DFT results

Calculations on the reaction Se-Se + HCl → Se-Cl + H-Se of one molecule with one Se-Se bond in non-crystalline As₂Se₃ (at one 2.35 Å bond picked for a low transition state and for a low product, with the attacked Se bonded to 1 Se and 1 As, and the leaving Se to 1 Se and 1 As at an angle of 92° to the bond, in the product) with r2SCAN+rVV10 (remark: a learned potential made the glass) yield a r(Se_attacked···Se_leaving) of 5.67 angstrom, an interatomic distance from the attacked Se center to the Cl of the reacting molecule of 2.29 angstrom, a distance between the Cl of the molecule and the transferred H of 2.83 angstrom and a leaving Se–transferred H separation of 1.48 angstrom.